With r²SCAN+SOC, we obtain for the (100) tetragonal V8W surface [I4/mmm, No. 139] (8.9 Å thick) a vacuum work function of 3.74 eV. With PBEsol, we obtain for substitutional H on the O site (H_O) in rhombohedral perovskite lanthanum gallate (substituted fraction x = 1/18) an a-axis length of 5.537 Å, a unit-cell edge length c of 13.37 Å, an average distance from the impurity site to the 2 nearest atoms of 1.937 Å and a change in average atomic volume of 0.913 %. Calculations on a neutral missing K atom (v_K) in trigonal K2AgCoH6 [P-3m1, No. 164] (30-atom host supercell) with r²SCAN+rVV10 yield a total spin magnetic moment of the cell of 1 Bohr magnetons and a max. atomic spin moment m_s of 0.368 Bohr magnetons. With r²SCAN+SOC, we obtain for substitutional Si on the Ga site (Si_Ga) (8-fold site) in tetragonal Sr2Pt4PdGa3 [P-4m2, No. 115] (substituted fraction x = 1/12) an electronic density of states near the Fermi level (within about 0.4 eV) of 0.400 states/eV per atom. Calculations on hexagonal WRh3 [P63/mmc, No. 194] with PBEsol yield an electronic density of states near the Fermi level (within about 0.4 eV) of 0.689 states/eV per atom. With HSE06, we obtain for trigonal Nb2TiSiC4 [P3m1, No. 156] an electronic density of states near the Fermi level (within about 0.4 eV) of 0.308 states/eV per atom. With r2SCAN, we obtain for Bi substituting for Se (next to 1 Au and 3 Ni) in AuNi5Se8 [I-4m2] (1 in 16) an electronic density of states near the Fermi level (within about 0.4 eV) of 0.578 states/eV per atom. With HSE06, we obtain for neutral interstitial O (O_i) in tetragonal CdZnSnSe4 [I-4, No. 82] (35-atom host supercell) a calculated largest eigenvalue gap in the neighborhood of the Fermi level of 1.853 eV and a calculated highest occupied to lowest unoccupied eigenvalue gap of 1.853 eV. With r2SCAN, we obtain for monoclinic In3P2As [C2, No. 5] a m_e* of 0.05 m_e. Calculations on rhombohedral Te4O9 [R-3, No. 148] with PBEsol+D3 yield a calculated largest eigenvalue gap in the neighborhood of the Fermi level of 2.244 eV and a calculated highest occupied to lowest unoccupied eigenvalue gap of 2.244 eV. With LDA, we obtain for a 2D sheet of Hf2TiSe2Te4 an electronic density of states near the Fermi level (within about 0.4 eV) of 0.297 states/eV per atom. Calculations on the (0001) rhombohedral SrCa8Bi6 surface [R-3, No. 148] (14.5 Å thick) with HISS+SOC yield a calculated E_g of 1.30 eV.